DFT results

[HSE06] ordered AlAs₀.₂₅Sb₀.₇₅ in P4̄m2: computed band gap = 1.56 eV